At the GGA-PBEsol level, ordered NaCuS0.5Se0.5 in Amm2, No. 38 shows a conduction-band effective mass of 0.28 m_e.
At the r2SCAN meta-GGA level, YHfTaO6 in P42nm, No. 102 shows a conduction-band effective mass of 1.74 m_e.
According to HISS+SOC, In3Ga2AsSb4 in R3m (remark: doubtful: the gap is so narrow that the bands may be inverted) has a conduction-band effective mass of 0.03 m_e.
According to GGA-PBEsol, KLi2As in R-3m has a conduction-band effective mass of 0.17 m_e.
According to BEEF-vdW, HfTi2SiC4 in P3m1, No. 156 has a conduction-band effective mass of 0.67 m_e.
According to GGA-PBEsol, ordered Cs1.5KLi0.5Sb in R-3m, No. 166 has a conduction-band effective mass of 0.17 m_e.
At the r2SCAN meta-GGA level, Al3GaGeAs2Se in Cm, No. 8 shows a conduction-band effective mass of 0.35 m_e.
According to GGA-PBEsol, Tl2CaGeS4 in I-42m, No. 121 has a conduction-band effective mass of 0.54 m_e.
At the r2SCAN meta-GGA level, ordered In0.6Al0.4P0.4As0.6 in R3m, No. 160 shows a conduction-band effective mass of 0.09 m_e.
At the HSE06 hybrid DFT level, AgIn2AsTe2 in I-4m2, No. 119 shows a conduction-band effective mass of 0.05 m_e.
At the SCAN+rVV10 level, K2HOCl in P21/m, No. 11 shows a conduction-band effective mass of 0.46 m_e.
According to r2SCAN meta-GGA, Al3PAsSb in P3m1, No. 156 has a conduction-band effective mass of 0.33 m_e.
According to HISS, HgPb3S2Te2 in Cm has a conduction-band effective mass of 0.18 m_e.
According to HISS, Mg4SnSe2Te3 in R3m, No. 160 has a conduction-band effective mass of 0.23 m_e.
At the r2SCAN+D3(BJ) level, Sb2OSSe in C2/m, No. 12 shows a conduction-band effective mass of 0.30 m_e.
At the BEEF-vdW level, Pb3Ge4S3Se4 in R3m, No. 160 shows a conduction-band effective mass of 0.30 m_e.
At the TASK level, CuAgHgSiTe4 in I-4, No. 82 (remark: doubtful) shows a conduction-band effective mass of 0.07 m_e.
At the LDA (VWN) level, Rb2AuI in Fm-3m, No. 225 shows a conduction-band effective mass of 0.46 m_e.
According to mBEEF, Li2SiF6 in P-31m, No. 162 has a conduction-band effective mass of 0.76 m_e.
According to r2SCAN meta-GGA, KCa4Sb3 in P4/mmm, No. 123 has a conduction-band effective mass of 0.66 m_e.
According to DFT-LDA, Hf2ZrS2Se4 in P3m1, No. 156 has a conduction-band effective mass of 0.53 m_e.
At the HSE03 level, LiNbOsGe in F-43m, No. 216 shows a conduction-band effective mass of 0.34 m_e.
At the HSE06 hybrid DFT level, ordered GeS0.2Se0.6Te0.2 in R3m, No. 160 shows a conduction-band effective mass of 0.24 m_e.
According to GGA-PBEsol, ordered Hg0.2Zn0.8S in I-4m2, No. 119 has a conduction-band effective mass of 0.14 m_e.